Computed values

## gas-phase dissociative ionization e⁻ + CF3CH=CF2 → CF2=CH⁺ + CF3 + 2 e⁻, parent molecule: 1,1,3,3,3-pentafluoropropene
r2SCAN-D4//ωB97X-D3(BJ) results
remark: a ground state's spin is unsure
0 K thermochemical threshold energy: 14.47 eV

## gas-phase dissociative electron attachment e⁻ + SiPhF3 → SiPhF2 + F⁻
B2GP-PLYP-D3(BJ)//ωB97X-D3(BJ) results
remark: not checked against measurements
0 K thermochemical threshold energy: 3.59 eV

## gas-phase dissociative ionization e⁻ + HfH(iPr)3 → Hf(iPr)3⁺ (rearranged) + H + 2 e⁻
r2SCAN-D4//ωB97X-D3(BJ) results
remark: not checked against measurements
0 K thermochemical threshold energy: 8.37 eV

## the gas-phase ion-pair formation e⁻ + ScMe2(OH) → ScMe(OH)⁺ + CH3⁻ + e⁻
B2GP-PLYP-D3(BJ)//ωB97X-D3(BJ) results
remark: not checked against measurements
0 K thermochemical threshold energy: 9.00 eV

## electron-impact dissociative attachment of LaCl3(AsH3) gas forming LaCl2(AsH3) and Cl⁻
ωB97M-V//ωB97X-D3(BJ) results
remark: not checked against measurements
0 K thermochemical threshold energy: 1.99 eV

## gas-phase ion-pair formation e⁻ + SnMe3(OH) → SnMe3⁺ + OH⁻ + e⁻
B2GP-PLYP-D3(BJ)//ωB97X-D3(BJ) results
remark: not checked against measurements
0 K thermochemical threshold energy: 8.62 eV

## the gas-phase dissociative electron attachment e⁻ + SnHI2 → SnHI⁻ + I
PBE0-D3(BJ)//ωB97X-D3(BJ) results
remark: not checked against measurements
0 K thermochemical threshold energy: -0.12 eV

## the gas-phase dissociative ionization e⁻ + AsH2(NMe2) → AsH2⁺ + NMe2 + 2 e⁻
CCSD(T)//ωB97X-D3(BJ) results
remark: not checked against measurements
0 K thermochemical threshold energy: 11.65 eV

## gas-phase dissociative electron attachment e⁻ + SiH3Ph → SiH3⁻ + Ph
PBE0-D3(BJ)//ωB97X-D3(BJ) results
remark: not checked against measurements
0 K thermochemical threshold energy: 2.67 eV

## gas-phase dissociative electron attachment e⁻ + B(SiMe3)Cl2 → BCl2 + SiMe3⁻
B2GP-PLYP-D3(BJ)//ωB97X-D3(BJ) results
remark: not checked against measurements
0 K thermochemical threshold energy: 3.03 eV

## reaction RhO3(g) + e⁻ → RhO2⁺(g) + O(g) + 2e⁻
B2GP-PLYP-D3(BJ)//ωB97X-D3(BJ) results
remark: not checked against measurements
0 K thermochemical threshold energy: 13.07 eV

## gas-phase dissociative ionization e⁻ + MoCl4(NMe2) → MoCl3(NMe2) + Cl⁺ + 2 e⁻
PBE0-D3(BJ)//ωB97X-D3(BJ) results
remark: not checked against measurements
0 K thermochemical threshold energy: 15.31 eV

## the gas-phase dissociative ionization e⁻ + ZrCp(NMe2)2 → ZrCp(NMe2) + NMe2⁺ + 2 e⁻
PBE0-D3(BJ)//ωB97X-D3(BJ) results
remark: not checked against measurements; a ground state's spin is unsure; the ion is taken intact, though it has a lower isomer
0 K thermochemical threshold energy: 12.37 eV

## gas-phase dissociative electron attachment e⁻ + TaO(OMe)3 → TaO(OMe)2⁻ + OCH3
r2SCAN-D4//ωB97X-D3(BJ) results
remark: not checked against measurements
0 K thermochemical threshold energy: 3.96 eV

## gas-phase dissociative electron attachment e⁻ + TeCl(OiPr) → Te(OiPr)⁻ + Cl
ωB97M-V//ωB97X-D3(BJ) results
remark: not checked against measurements
0 K thermochemical threshold energy: 0.85 eV

## gas-phase dissociative electron attachment e⁻ + EtOH → CH2OH + CH3⁻, parent molecule: ethanol
PBE0-D3(BJ)//ωB97X-D3(BJ) results
remark: not checked against measurements
0 K thermochemical threshold energy: 3.64 eV

## OsF4 + O⁺ + 2e⁻ channel in the electron ionization of gas-phase OsOF4
ωB97M-V//ωB97X-D3(BJ) results
remark: not checked against measurements; a ground state's spin is unsure
0 K thermochemical threshold energy: 18.35 eV

## ZrClI + Cl⁺ + 2e⁻ channel in the electron ionization of gas-phase ZrCl2I
ωB97M-V//ωB97X-D3(BJ) results
remark: not checked against measurements
0 K thermochemical threshold energy: 18.22 eV

## the gas-phase dissociative ionization e⁻ + CF3CH2CHF2 → CHF2CH2CF2⁺ + F + 2 e⁻, parent molecule: 1,1,1,3,3-pentafluoropropane
CCSD(T)//ωB97X-D3(BJ) results
0 K thermochemical threshold energy: 13.42 eV

## F⁻ formation from gaseous SbF3 by electron-induced ion-pair dissociation, leaving SbF2⁺
r2SCAN-D4//ωB97X-D3(BJ) results
remark: not checked against measurements
0 K thermochemical threshold energy: 10.39 eV

## the gas-phase ion-pair formation e⁻ + SiFBrI → SiFI⁺ + Br⁻ + e⁻
PBE0-D3(BJ)//ωB97X-D3(BJ) results
remark: not checked against measurements
0 K thermochemical threshold energy: 8.39 eV

## dissociative attachment process e + MoO(NH2) → O + Mo(NH2)⁻ in the gas phase
PBE0-D3(BJ)//ωB97X-D3(BJ) results
remark: not checked against measurements
0 K thermochemical threshold energy: 5.92 eV

## gas-phase ion-pair formation e⁻ + Ru(allyl)(cod) → Ru(allyl)⁻ + cod⁺ + e⁻, cod: 1,5-cyclooctadiene
ωB97M-V//ωB97X-D3(BJ) results
remark: not checked against measurements; a ground state's spin is unsure; spin-contaminated; lacks the spin-orbit correction
0 K thermochemical threshold energy: 11.19 eV

## electron-impact dissociative attachment of InFCl2 gas forming InFCl and Cl⁻
PBE0-D3(BJ)//ωB97X-D3(BJ) results
remark: not checked against measurements
0 K thermochemical threshold energy: 0.04 eV